Relaxed structures from a DFT study of these cases:
- W on Ga's site with added H near the interface of amorphous HfO2 on amorphous InGa3Zn2O8
- W on Ga's site near the interface of amorphous HfO2 on amorphous InGa3Zn2O8

They can include metastable forms and reference structures, such as a clean host or a free molecule. Learned potentials proposed many of the starting structures, and made any amorphous part.

A periodic cell (Ga29Hf40In10O160WZn20, charge +3), relaxed in r2SCAN:
260
Lattice="11 0 0 0 11 0 0 0 25.96" pbc="T T T"
O 8.17 1.241 -0.002
O 6.304 8.404 0.056
Ga 0.887 4.936 0.171
O 0.624 1.426 0.474
Ga 1.851 9.388 0.568
O 4.432 10.945 0.631
O 4.559 5.788 0.761
Zn 4.873 1.852 0.928
O 0.573 8.081 0.854
O 3.478 8.47 0.9
O 10.312 5.877 0.964
In 9.718 2.42 1.059
O 7.747 9.933 1.413
O 1.877 5.605 1.644
O 7.26 5.855 1.743
Zn 7.335 0.835 1.826
Zn 7.147 7.941 1.815
In 9.832 9.789 1.928
Zn 5.747 4.579 2.023
O 1.057 10.376 1.967
O 3.236 1.962 2.078
Ga 4.598 9.769 2.084
Ga 1.449 1.316 2.189
O 6.239 2.635 2.16
Zn 2.729 3.849 2.245
Ga 0.544 6.821 2.31
In 3.524 6.805 2.442
O 9.115 7.762 2.42
O 9.41 0.86 2.504
O 8.96 3.693 2.521
O 0.877 3.137 2.592
Ga 8.992 5.569 2.568
O 5.326 8.087 2.843
O 5.847 0.061 3.044
O 1.76 7.869 3.232
O 4.172 4.75 3.287
O 3.419 10.181 3.451
Zn 4.129 1.047 3.641
Zn 7.587 2.934 3.6
O 10.696 5.776 3.59
Ga 1.597 9.697 3.731
O 1.223 0.729 4.086
Ga 0.417 4.145 4.08
O 10.319 9.623 4.128
O 8.285 5.963 4.344
In 10.126 0.816 4.532
Ga 6.787 10.614 4.542
In 9.089 7.888 4.577
O 3.7 6.865 4.737
Ga 5.546 7.809 4.697
O 7.155 8.85 4.767
O 8.066 0.93 4.984
O 10.368 2.965 5.068
Ga 3.695 4.972 5.085
O 3.724 1.994 5.212
O 6.779 3.488 5.196
O 1.865 4.638 5.207
O 1.725 9.346 5.602
Ga 7.371 5.134 5.67
O 6.02 6.366 5.724
Ga 2.834 7.966 5.938
In 1.987 1.2 6.013
O 5.899 0.209 6.063
Zn 5.205 2.733 6.144
O 4.616 8.64 6.326
Zn 0.009 9.294 6.512
O 10.87 0.316 6.577
O 9.772 7.802 6.577
Ga 7.523 1.131 6.783
O 4.298 4.403 6.759
Ga 10.503 3.263 6.867
Zn 1.675 5.157 7.124
Ga 4.727 10.311 7.111
O 1.176 2.6 7.33
O 3.055 0.006 7.444
O 10.772 4.986 7.395
O 8.124 5.155 7.39
O 2.128 7.124 7.406
Zn 5.695 7.168 7.395
O 9.149 2.239 7.649
O 6.378 2.26 7.671
Ga 9.552 6.344 7.688
O 8.336 10.694 7.721
Ga 9.969 0.523 8.239
O 7.197 7.653 8.493
O 0.248 9.705 8.599
Ga 4.4 4.406 8.67
O 5.718 10.207 8.717
In 7.812 3.53 8.795
O 4.62 6.486 8.829
Ga 7.454 9.42 8.752
Ga 2.053 10.284 8.826
O 2.543 4.861 8.926
Zn 1.844 2.615 9.079
Ga 2.914 7.116 9.092
O 3.909 2.611 9.272
Zn 5.541 1.462 9.356
O 3.245 9 9.408
O 9.992 6.884 9.464
O 6.1 4.485 9.571
Ga 10.239 8.671 9.838
O 1.881 0.703 9.992
O 9.959 0.837 10.093
O 7.292 1.845 10.14
In 6.317 6.534 10.219
O 8.601 9.509 10.242
Ga 4.733 9.719 10.337
O 0.746 3.437 10.569
O 8.899 4.225 10.685
Ga 1.926 4.848 10.714
O 2.073 6.718 10.701
O 4.79 0.422 10.931
Zn 0.499 0.055 11.14
Ga 8.312 0.563 11.058
Ga 9.501 5.955 11.129
O 5.875 8.554 11.131
In 3.311 1.806 11.311
O 0.403 8.956 11.255
O 7.962 6.873 11.492
Zn 7.38 3.316 11.622
O 3.21 3.879 11.704
O 4.943 6.128 11.751
In 10.32 2.776 12.076
O 0.061 6.22 12.169
O 3.051 8.824 12.201
Ga 7.631 8.647 12.287
W 1.532 7.862 12.404
O 7.398 10.55 12.371
O 8.412 1.829 12.526
Ga 4.607 4.607 12.599
O 10.873 0.694 12.783
Zn 4.971 7.694 12.774
O 6.006 3.425 12.89
O 2.711 0.759 12.958
O 9.188 8.42 13.335
O 1.129 3.188 13.407
O 2.26 6.397 13.396
O 9.749 4.259 13.522
Zn 10.098 9.998 13.631
Zn 3.601 10.13 13.722
O 6.642 8.015 13.829
Hf 0.636 5.074 13.861
O 0.945 8.611 13.899
Hf 7.003 0.856 13.999
Hf 1.327 1.326 14.325
O 4.52 4.966 14.44
O 4.114 8.117 14.508
Zn 8.392 7.111 14.608
O 5.413 10.481 14.696
O 5.359 1.867 14.999
Hf 6.122 3.771 15.046
O 8.187 10.799 15.102
O 7.881 2.508 15.178
O 7.533 5.29 15.238
O 0.032 10.819 15.168
O 10.381 5.891 15.321
O 2.601 10.604 15.341
O 10.566 2.286 15.38
Hf 3.499 6.447 15.396
Hf 9.29 4.032 15.584
O 1.866 5.141 15.627
O 2.593 2.148 15.684
Hf 5.829 8.637 15.659
Hf 9.485 0.851 16.2
Hf 4.311 0.708 16.286
O 7.619 7.884 16.406
Hf 1.087 9.581 16.411
O 5.13 6.833 16.583
O 2.26 7.699 16.644
O 10.642 8.057 16.799
O 5.66 3.999 16.947
O 10.976 4.124 17.05
Hf 0.588 6.25 17.008
Hf 1.884 3.275 17.195
O 4.721 9.603 17.15
O 8.493 4.486 17.449
Hf 6.922 5.804 17.524
O 10.377 10.472 17.509
O 5.732 1.071 17.719
O 9.266 1.867 17.939
Hf 8.956 8.632 17.863
O 2.17 10.345 17.891
O 3.479 2.162 18.003
O 2.228 5.086 18.189
O 7.962 10.336 18.315
O 0.98 2.077 18.515
Hf 3.433 8.553 18.465
Hf 5.259 3.045 18.77
Hf 9.985 3.67 18.837
O 10.666 5.914 18.834
O 8.103 6.991 18.753
O 5.904 5.139 19.137
O 1.631 7.743 19.211
Hf 9.776 0.411 19.316
Hf 2.549 0.811 19.403
Hf 6.486 0.304 19.526
O 9.981 8.656 19.633
O 4.362 7.378 19.718
O 6.917 2.355 19.766
O 8.694 4.608 20.047
Hf 1.513 5.731 19.987
O 4.605 1.18 20.081
O 3.237 9.844 20.063
O 0.615 10.992 20.192
O 9.785 2.196 20.414
O 4.281 3.693 20.428
O 0.508 4.053 20.403
Hf 9.338 6.522 20.445
Hf 0.79 8.969 20.65
O 8.269 0.201 20.651
Hf 4.827 5.685 20.889
O 6.141 9.838 20.962
O 2.284 1.863 21.161
Hf 7.682 3.397 21.369
O 0.263 6.88 21.351
O 8.08 7.74 21.422
O 2.761 5.907 21.52
Hf 0.416 2.351 21.603
O 6.558 5.027 21.826
Hf 4.354 9.121 21.782
Hf 4.2 2.189 22.01
Hf 8.097 9.685 21.989
O 2.242 8.581 22.102
O 10.257 9.541 22.068
O 5.332 7.282 22.162
O 9.003 5.527 22.359
O 4.189 0.05 22.493
O 6.237 2.284 22.495
O 4.103 4.037 22.928
O 8.761 2.82 22.981
Hf 7.202 6.688 22.981
Hf 1.678 6.88 23.072
O 0.497 3.542 23.184
O 0.407 1.004 23.281
O 7.262 8.711 23.621
O 8.694 10.822 23.641
Hf 9.653 4.448 23.937
Hf 10.7 10.221 23.881
O 0.415 8.274 24.032
O 4.26 8.971 23.981
O 3.172 1.773 24.068
Hf 7.138 2.177 24.4
O 3.121 6.395 24.385
O 0.345 5.849 24.483
O 5.843 5.954 24.51
Hf 3.955 10.91 24.521
O 6.094 0.326 24.618
Hf 1.298 2.233 24.716
O 8.59 6.467 24.676
Hf 4.17 4.503 24.778
O 1.906 10.393 25
O 8.061 3.889 25.119
Hf 4.663 7.508 25.325
Hf 7.509 10.003 25.263
O 5.465 3.014 25.374
Hf 10.23 7.392 25.424
O 10.702 3.555 25.571
O 2.371 3.858 25.589
O 9.622 9.409 25.578
Zn 7.26 5.477 25.841

A periodic cell (Ga29HHf40In10O160WZn20, charge +4), relaxed in r2SCAN:
261
Lattice="11 0 0 0 11 0 0 0 25.96" pbc="T T T"
O 6.303 8.417 0.061
Ga 0.891 4.947 0.176
O 0.632 1.443 0.48
Ga 1.854 9.406 0.568
O 4.426 10.964 0.635
O 4.563 5.797 0.764
Zn 4.88 1.869 0.937
O 0.568 8.106 0.861
O 3.479 8.483 0.903
O 10.317 5.89 0.968
In 9.72 2.434 1.055
O 7.756 9.942 1.415
O 1.879 5.627 1.646
O 7.271 5.869 1.746
Zn 7.34 0.847 1.814
Zn 7.16 7.952 1.811
In 9.845 9.801 1.922
Zn 5.754 4.597 2.024
O 1.068 10.396 1.97
O 3.248 1.98 2.093
Ga 4.605 9.781 2.079
Ga 1.459 1.337 2.191
O 6.248 2.655 2.16
Zn 2.741 3.871 2.232
Ga 0.543 6.841 2.312
In 3.523 6.826 2.439
O 9.131 7.78 2.424
O 9.424 0.869 2.496
O 8.975 3.702 2.529
O 0.892 3.159 2.592
Ga 9.001 5.577 2.569
O 5.335 8.1 2.837
O 5.853 0.077 3.034
O 1.757 7.885 3.243
O 4.177 4.774 3.293
O 3.433 10.181 3.457
Zn 4.125 1.05 3.646
Zn 7.598 2.932 3.597
O 10.702 5.793 3.597
Ga 1.606 9.715 3.727
O 1.235 0.747 4.089
Ga 0.429 4.164 4.076
O 10.33 9.642 4.144
O 8.295 5.985 4.346
In 10.143 0.837 4.519
Ga 6.815 10.631 4.513
In 9.102 7.907 4.575
O 3.697 6.9 4.743
Ga 5.557 7.83 4.683
O 7.167 8.869 4.774
O 8.082 0.967 4.954
O 10.388 2.983 5.07
Ga 3.697 5.016 5.081
O 6.79 3.496 5.196
O 1.871 4.668 5.219
O 3.728 1.936 5.258
O 1.744 9.397 5.609
Ga 7.37 5.15 5.655
O 6.013 6.378 5.709
Ga 2.845 8.009 5.941
O 5.931 0.241 6.035
In 1.98 1.168 6.041
Zn 5.2 2.758 6.114
O 4.632 8.669 6.313
Zn 0.023 9.311 6.51
O 10.893 0.331 6.593
O 9.767 7.835 6.596
Ga 7.534 1.177 6.748
O 4.303 4.426 6.748
Ga 10.527 3.291 6.861
Zn 1.674 5.217 7.111
Ga 4.751 10.35 7.059
O 1.187 2.608 7.344
O 10.783 5.011 7.412
O 8.129 5.169 7.376
O 2.131 7.197 7.431
Zn 5.698 7.194 7.373
O 3.082 10.98 7.499
O 9.158 2.272 7.635
O 6.377 2.288 7.653
Ga 9.548 6.36 7.678
O 8.365 10.73 7.669
Ga 9.975 0.573 8.228
O 7.218 7.647 8.47
Ga 4.4 4.423 8.641
O 0.298 9.685 8.614
O 5.769 10.185 8.649
Ga 7.519 9.414 8.651
In 7.813 3.556 8.77
O 4.624 6.553 8.822
O 2.572 4.957 8.922
Ga 2.081 10.271 8.872
Zn 1.812 2.571 9.099
Ga 2.889 7.074 9.127
Zn 5.532 1.566 9.332
O 3.868 2.649 9.269
O 6.087 4.5 9.548
O 9.985 6.888 9.473
O 3.233 9.011 9.639
Ga 10.239 8.685 9.813
O 1.877 0.696 10.032
O 9.972 0.853 10.087
O 7.305 1.86 10.11
In 6.293 6.555 10.2
O 8.607 9.533 10.179
Ga 4.897 9.791 10.267
O 0.744 3.459 10.57
O 8.889 4.223 10.668
Ga 1.972 4.822 10.7
O 1.976 6.702 10.728
O 4.839 0.477 10.884
Ga 8.305 0.556 11.022
Ga 9.436 5.952 11.081
Zn 0.481 0.038 11.17
O 5.857 8.559 11.166
H 2.964 8.882 11.197
In 3.312 1.788 11.335
O 0.334 8.945 11.304
O 7.925 6.877 11.486
Zn 7.376 3.305 11.604
O 3.219 3.855 11.716
O 4.888 6.125 11.709
In 10.319 2.746 12.078
O 2.893 8.761 12.19
O 10.933 6.28 12.254
Ga 7.608 8.629 12.312
O 7.421 10.535 12.354
O 8.389 1.82 12.505
W 1.243 7.718 12.486
Ga 4.623 4.602 12.588
O 10.836 0.696 12.797
Zn 4.949 7.654 12.782
O 2.708 0.685 12.944
O 6.013 3.417 12.882
O 9.184 8.415 13.345
O 1.158 3.122 13.393
O 2.207 6.346 13.397
O 9.775 4.217 13.525
Zn 3.588 10.075 13.75
Zn 9.868 10.117 13.686
O 6.619 7.982 13.829
Hf 0.667 4.973 13.908
Hf 6.994 0.877 13.982
O 0.933 8.533 13.999
Hf 1.335 1.264 14.34
O 4.527 4.978 14.42
O 4.072 8.112 14.482
Zn 8.379 7.101 14.623
O 5.432 10.469 14.691
O 5.351 1.863 14.985
O 8.246 10.811 15.025
Hf 6.114 3.772 15.052
O 7.871 2.498 15.175
O 7.541 5.278 15.232
O 0.028 10.787 15.168
O 10.4 5.847 15.324
O 2.59 10.59 15.348
O 10.579 2.268 15.391
Hf 3.489 6.436 15.405
Hf 9.28 4.018 15.605
O 1.88 5.086 15.635
O 2.587 2.128 15.681
Hf 5.818 8.626 15.665
Hf 9.496 0.844 16.219
Hf 4.311 0.704 16.295
O 7.612 7.905 16.396
Hf 1.074 9.554 16.425
O 5.123 6.818 16.565
O 2.252 7.668 16.642
O 10.631 8.031 16.808
O 5.643 3.987 16.944
Hf 0.583 6.224 17.026
O 10.97 4.103 17.062
O 4.711 9.588 17.139
Hf 1.881 3.247 17.206
O 8.481 4.474 17.456
O 10.383 10.46 17.513
Hf 6.912 5.785 17.55
O 5.736 1.056 17.71
O 9.27 1.863 17.946
Hf 8.951 8.622 17.873
O 2.166 10.322 17.897
O 3.481 2.133 17.995
O 2.214 5.07 18.188
O 7.966 10.339 18.298
O 0.98 2.048 18.521
Hf 3.432 8.531 18.476
Hf 5.256 3.029 18.779
O 10.661 5.905 18.841
O 8.092 6.982 18.752
Hf 9.988 3.663 18.857
O 5.918 5.104 19.151
O 1.625 7.737 19.211
Hf 9.789 0.404 19.326
Hf 2.554 0.788 19.41
Hf 6.491 0.296 19.526
O 9.973 8.649 19.638
O 4.347 7.303 19.676
O 6.919 2.346 19.766
Hf 1.519 5.728 19.994
O 4.611 1.178 20.08
O 8.694 4.603 20.056
O 3.273 9.828 20.061
O 0.626 10.972 20.196
O 9.796 2.185 20.421
O 4.262 3.685 20.421
O 0.514 4.046 20.401
Hf 9.335 6.519 20.458
O 8.274 0.191 20.643
Hf 0.78 8.954 20.662
Hf 4.816 5.668 20.91
O 6.143 9.838 20.964
O 2.286 1.85 21.162
Hf 7.674 3.394 21.374
O 0.262 6.875 21.354
O 8.073 7.741 21.42
O 2.755 5.902 21.534
Hf 0.424 2.351 21.613
O 6.561 5.028 21.833
Hf 4.356 9.135 21.807
Hf 4.198 2.194 22.015
Hf 8.095 9.685 21.993
O 2.247 8.581 22.099
O 10.254 9.537 22.072
O 5.323 7.286 22.156
O 9.006 5.54 22.364
O 4.195 0.061 22.501
O 6.236 2.284 22.497
O 4.123 4.057 22.917
O 8.76 2.829 22.982
Hf 7.2 6.693 22.984
Hf 1.681 6.883 23.082
O 0.503 3.551 23.185
O 0.407 1.012 23.288
O 7.253 8.716 23.621
O 8.693 10.827 23.638
Hf 9.656 4.456 23.938
Hf 10.7 10.227 23.882
O 0.424 8.285 24.038
O 4.258 8.985 23.993
O 3.178 1.793 24.063
Hf 7.141 2.185 24.403
O 3.125 6.402 24.39
O 0.348 5.859 24.487
O 5.846 5.964 24.514
Hf 3.957 10.927 24.531
O 6.097 0.336 24.626
Hf 1.302 2.244 24.721
O 8.592 6.479 24.678
Hf 4.175 4.511 24.776
O 1.909 10.414 25.002
O 8.068 3.896 25.124
Hf 4.667 7.516 25.331
Hf 7.511 10.009 25.263
O 5.468 3.024 25.375
Hf 10.234 7.401 25.425
O 10.708 3.567 25.571
O 2.378 3.868 25.598
O 9.623 9.418 25.574
Zn 7.267 5.485 25.844
O 8.178 1.25 25.956

A periodic cell (Ga29HHf40In10O160WZn20, charge +4), relaxed in r2SCAN:
261
Lattice="11 0 0 0 11 0 0 0 25.96" pbc="T T T"
O 8.182 1.251 0.004
O 6.315 8.416 0.06
Ga 0.893 4.952 0.18
O 0.623 1.425 0.469
Ga 1.854 9.394 0.57
O 4.431 10.959 0.642
O 4.561 5.795 0.757
Zn 4.875 1.867 0.935
O 0.594 8.074 0.85
O 3.482 8.48 0.909
O 10.31 5.888 0.968
In 9.724 2.433 1.062
O 7.749 9.944 1.419
O 1.873 5.609 1.663
O 7.262 5.866 1.745
Zn 7.336 0.846 1.828
Zn 7.15 7.95 1.818
In 9.831 9.801 1.937
Zn 5.754 4.587 2.024
O 1.049 10.375 1.971
O 3.229 1.966 2.077
Ga 4.601 9.773 2.089
Ga 1.442 1.319 2.185
O 6.239 2.64 2.168
Zn 2.725 3.851 2.248
Ga 0.536 6.831 2.32
In 3.518 6.81 2.439
O 9.122 7.777 2.426
O 9.412 0.868 2.505
O 8.956 3.696 2.528
O 0.864 3.137 2.581
Ga 8.989 5.57 2.568
O 5.324 8.088 2.844
O 5.844 0.064 3.041
O 1.75 7.878 3.246
O 4.178 4.748 3.283
O 3.423 10.187 3.458
Zn 4.13 1.056 3.634
Zn 7.585 2.932 3.608
O 10.684 5.781 3.595
Ga 1.606 9.709 3.731
O 1.212 0.732 4.083
Ga 0.401 4.144 4.066
O 10.291 9.633 4.166
O 8.27 5.964 4.346
In 10.111 0.828 4.528
Ga 6.774 10.611 4.539
In 9.062 7.891 4.578
O 3.686 6.861 4.726
Ga 5.529 7.805 4.696
O 7.132 8.849 4.785
O 8.046 0.936 4.977
O 10.349 2.972 5.061
Ga 3.688 4.969 5.075
O 3.712 2.002 5.203
O 6.781 3.478 5.213
O 1.86 4.625 5.185
O 1.715 9.357 5.605
Ga 7.355 5.135 5.668
O 5.993 6.354 5.721
Ga 2.803 7.954 5.916
In 1.974 1.216 6.001
O 5.874 0.211 6.057
Zn 5.186 2.741 6.132
O 4.586 8.629 6.327
Zn 10.968 9.312 6.452
O 10.854 0.339 6.577
O 9.736 7.812 6.585
Ga 7.489 1.147 6.767
O 4.271 4.402 6.765
Ga 10.474 3.264 6.857
Zn 1.658 5.116 7.098
Ga 4.692 10.307 7.087
O 1.169 2.635 7.308
O 3.029 0.012 7.442
O 10.751 4.982 7.4
O 8.094 5.161 7.4
O 2.097 7.093 7.375
Zn 5.664 7.155 7.39
O 9.117 2.247 7.642
O 6.343 2.265 7.674
Ga 9.536 6.34 7.673
O 8.295 10.699 7.707
Ga 9.928 0.526 8.216
O 7.141 7.65 8.51
O 0.209 9.696 8.569
Ga 4.377 4.385 8.67
Ga 7.405 9.42 8.72
O 5.668 10.199 8.71
In 7.773 3.532 8.785
O 4.593 6.47 8.835
Ga 2.014 10.257 8.793
O 2.524 4.879 8.926
Zn 1.813 2.555 9.058
Ga 2.872 7.073 9.056
Zn 5.507 1.431 9.339
O 3.873 2.595 9.262
O 3.188 8.963 9.401
O 9.966 6.892 9.458
O 6.065 4.472 9.623
Ga 10.17 8.694 9.777
O 1.855 0.672 9.972
O 9.914 0.825 10.069
O 7.253 1.838 10.129
In 6.243 6.534 10.239
O 8.544 9.502 10.223
Ga 4.681 9.691 10.322
O 0.738 3.381 10.571
O 8.888 4.214 10.685
Ga 1.906 4.791 10.694
O 2.037 6.692 10.701
O 4.761 0.391 10.928
Ga 8.273 0.556 11.039
Zn 0.452 0.121 11.128
Ga 9.46 5.956 11.095
O 5.806 8.525 11.152
O 0.326 9.012 11.229
In 3.282 1.775 11.291
O 7.914 6.855 11.484
Zn 7.359 3.299 11.597
O 3.213 3.848 11.7
O 4.808 6.095 11.81
In 10.285 2.785 12.093
O 0.031 6.213 12.141
O 2.946 8.88 12.192
W 1.436 7.917 12.274
Ga 7.658 8.631 12.284
O 7.398 10.532 12.367
O 8.38 1.821 12.514
Ga 4.647 4.495 12.617
H 3.119 6.141 12.558
O 10.835 0.733 12.781
Zn 5.061 7.671 12.821
O 6.023 3.334 12.921
O 2.678 0.766 12.954
O 2.412 6.318 13.219
O 9.238 8.436 13.292
O 1.094 3.233 13.429
O 9.717 4.256 13.546
Zn 3.62 10.146 13.709
Zn 9.885 10.138 13.667
Hf 0.566 5.109 13.844
O 6.711 7.979 13.839
O 0.954 8.287 13.912
Hf 6.975 0.875 13.991
Hf 1.304 1.332 14.329
O 4.513 4.939 14.448
O 4.139 8.088 14.495
Zn 8.52 7.134 14.657
O 5.443 10.451 14.664
O 5.325 1.835 15.041
O 8.242 10.802 15.024
Hf 6.097 3.747 15.105
O 0.053 10.763 15.145
O 7.845 2.486 15.199
O 7.505 5.247 15.299
O 10.292 5.911 15.327
O 2.614 10.585 15.321
O 10.524 2.237 15.365
Hf 3.548 6.458 15.444
O 1.824 5.284 15.534
Hf 9.26 4 15.608
O 2.538 2.148 15.701
Hf 5.881 8.632 15.655
Hf 9.496 0.809 16.23
Hf 4.301 0.669 16.345
O 7.682 7.927 16.384
Hf 1.134 9.591 16.441
O 5.186 6.826 16.593
O 2.309 7.723 16.672
O 10.672 8.072 16.798
O 5.626 3.983 16.986
O 0 4.112 17.01
Hf 0.589 6.258 16.984
O 4.763 9.584 17.134
Hf 1.893 3.246 17.243
O 8.51 4.458 17.481
O 10.454 10.483 17.527
Hf 6.94 5.771 17.562
O 5.755 1.037 17.741
O 9.307 1.871 17.943
Hf 8.992 8.631 17.878
O 2.264 10.392 17.875
O 3.505 2.121 18.003
O 2.237 5.104 18.133
O 8.025 10.365 18.282
Hf 3.475 8.533 18.474
O 0.998 2.075 18.552
O 8.119 6.991 18.748
Hf 5.28 3.023 18.807
Hf 10.024 3.677 18.845
O 10.692 5.913 18.819
O 5.965 5.083 19.18
O 1.648 7.78 19.212
Hf 9.833 0.427 19.33
Hf 2.606 0.787 19.44
Hf 6.53 0.301 19.538
O 4.346 7.246 19.636
O 9.998 8.646 19.647
O 6.952 2.346 19.783
Hf 1.558 5.762 19.964
O 4.645 1.191 20.107
O 8.738 4.607 20.06
O 3.334 9.832 20.062
O 0.673 10.966 20.184
O 9.833 2.204 20.424
O 4.26 3.69 20.425
O 0.564 4.074 20.387
Hf 9.363 6.526 20.455
O 8.317 0.189 20.642
Hf 0.796 8.962 20.679
Hf 4.833 5.662 20.917
O 6.173 9.848 20.974
O 2.313 1.857 21.183
O 0.287 6.879 21.343
Hf 7.705 3.412 21.382
O 8.104 7.747 21.427
O 2.767 5.909 21.53
Hf 0.458 2.391 21.614
O 6.58 5.033 21.845
Hf 4.381 9.153 21.828
Hf 4.222 2.206 22.036
Hf 8.124 9.692 22.001
O 5.342 7.299 22.14
O 2.272 8.586 22.104
O 10.278 9.556 22.079
O 9.024 5.541 22.363
O 4.216 0.073 22.516
O 6.258 2.296 22.504
O 4.143 4.072 22.922
O 8.778 2.837 22.993
Hf 7.217 6.702 22.984
Hf 1.693 6.882 23.08
O 0.52 3.573 23.192
O 0.425 1.027 23.284
O 7.269 8.724 23.623
O 8.712 10.832 23.649
Hf 10.721 10.242 23.895
Hf 9.664 4.467 23.95
O 0.428 8.289 24.031
O 4.274 8.993 24.001
O 3.191 1.801 24.079
Hf 7.152 2.193 24.413
O 3.135 6.409 24.388
O 0.357 5.865 24.492
O 5.853 5.974 24.511
Hf 3.964 10.932 24.546
O 6.105 0.342 24.635
Hf 1.308 2.251 24.726
O 8.602 6.478 24.675
Hf 4.181 4.517 24.787
O 1.914 10.408 25.006
O 8.075 3.902 25.134
Hf 4.675 7.519 25.338
Hf 7.521 10.017 25.269
O 5.476 3.031 25.384
Hf 10.242 7.408 25.426
O 10.716 3.566 25.576
O 2.381 3.877 25.597
O 9.639 9.425 25.59
Zn 7.269 5.494 25.842
